Simulation summary

| compound | symmetry | functional | remark | enthalpy of mixing ΔH_mix from the Pnma end members ScVO₃ and ScFeO₃ [meV atom⁻¹] |
|---|---|---|---|---|
| FeV₃Sc₄O₁₂ | P1̄, no. 2 | GAM | doubtful: it includes the strain energy of another functional's geometry | -1.734 |